Computed values

When La3Co2O7 [I4/mmm] is calculated with DFT-r2SCAN (remark: doubtful: the run may have ended in a false, metastable or unconverged electronic or spin state), the magnetic moment is 0.22 μB per atom.
We ran DFT-HSE06 on EuSi₂ [I4₁/amd] and found that its magnetic moment is 2.32 μB per atom.
When ErOF [R3̄m] is calculated with DFT-PBEsol, the magnetic moment is 1.00 μB per atom.
When BaIrRhO₆ [P3̄1m] is calculated with DFT-PBEsol, the magnetic moment is 0.01 μB per atom.
We ran DFT-r2SCAN on Ni₄ZnO₈ [R3̄m] and found that its magnetic moment is 0.15 μB per atom.
We ran mBEEF on TiAlO₃ [R3̄] ((0001)-plane biaxial strain: +1.5%, cell clamped out of plane) and found that its magnetic moment is 0.20 μB per atom.
We ran PBEsol+SOC on Fe₂InSi [P4/mmm] (ferromagnetic (100) planes stacked antiferromagnetically) and found that its magnetic moment is 0.00 μB per atom.
We ran PBEsol+SOC on Sr8Ir4Fe3Co [R3m] and found that its magnetic moment is 0.62 μB per atom.
When MnPt₂Cd [P4/mmm] is calculated with DFT-PBEsol, the magnetic moment is 0.00 μB per atom.
We ran DFT-r2SCAN on Co₃Ni [P6₃/mmc] (ε_[11̄00] = -1.6%, uniaxial) and found that its magnetic moment is 1.49 μB per atom.
We ran rev-vdW-DF2 on MnNiCl₆ [P3̄1m] and found that its magnetic moment is 0.62 μB per atom.
When Ni₅O₈ [F4̄3m] is calculated with optB88-vdW, the magnetic moment is 0.00 μB per atom.
We ran DFT-r2SCAN on VCo₄Al₃ [P4/mmm] and found that its magnetic moment is 0.32 μB per atom.
When MnBr₂ [P4/nbm] is calculated with DFT-HSE06, the magnetic moment is 0.00 μB per atom.
When AcFeO6Br [P312] (on the lattice of AcFeO6I) is calculated with DFT-PBEsol (remark: doubtful), the magnetic moment is 0.22 μB per atom.
We ran AM05 on KTiCl3 [P63/mmc] (remark: doubtful) and found that its magnetic moment is 0.23 μB per atom.